compound	case	method	remark	result
a-InGaZnO (In:Ga:Zn = 1:3:6)	10 O atoms (those within 4 Å of the defect) at an O vacancy (charge 0; the missing O was bonded to 2 Ga and 1 Zn; nearest metals Ga at 1.3 Å, Ga at 1.3 Å, Zn at 3.0 Å, Zn at 3.0 Å and Zn at 3.5 Å)	DFT (r2SCAN)	not checked against measurements; a learned potential made the glass; includes a lasting rearrangement of the glass	mean O 1s binding energy shift in the initial-state approximation, relative to the same atoms without the defect -0.21 eV
a-Al₂O₃/a-Si₃N₄ stack	model's 2 O atoms bonded to two Al in the amorphous Al2O3 in a stack	PBEsol on HSE06 geometries	atoms' shifts narrowly missed their lab check; one small model of the interface	average initial-state O 1s core-level shift relative to the mean binding energy inside the amorphous Al₂O₃ -1.40 eV; lowest initial-state contribution to the oxygen 1s chemical shift from the mean peak position inside the amorphous Al₂O₃ -1.43 eV; max. initial-state O 1s BE shift (vs. mean BE inside the a-Al₂O₃) -1.37 eV
non-crystalline In-Ga oxide of metal composition In:Ga = 3:1	12 O atoms (those within 4 Å of the defect) at an O vacancy (charge +2; the missing O was bonded to 3 In; nearest metals In at 2.2 Å, In at 2.3 Å, In at 2.3 Å, In at 3.6 Å and In at 3.6 Å)	DFT (r2SCAN)	not checked against measurements; a learned potential made the glass; without the cell's charged background, about 0.2 eV higher per unit of positive charge	mean O 1s binding energy shift in the initial-state approximation, relative to the same atoms without the defect 0.28 eV
InGaZnO₄ (amorphous, quench rate = 270 K/ps)	96 O atoms, defect-free, quenched sample 4	DFT (r2SCAN)	not checked against measurements; a learned potential made the glass	initial-state O 1s BE shift vs. the overall O mean, averaged over the 4 atoms with 2 In and 1 Zn nearest neighbors -0.47 eV; initial-state O 1s BE shift vs. the overall O mean, averaged over the 10 atoms with 2 In and 2 Zn nearest neighbors -0.13 eV; initial-state O 1s BE shift vs. the overall O mean, averaged over the 4 atoms with 3 In and 1 Ga nearest neighbors 0.22 eV; initial-state O 1s BE shift vs. the overall O mean, averaged over the 6 atoms with 3 In and 1 Zn nearest neighbors -0.11 eV; initial-state O 1s BE shift vs. the overall O mean, averaged over the 9 atoms with 1 In and 2 Ga nearest neighbors 0.16 eV; mean O 1s core-level binding-energy shift for the 6 sites with 1 In, 2 Ga and 1 Zn nearest neighbors (initial state, relative to the mean of all O sites) 0.26 eV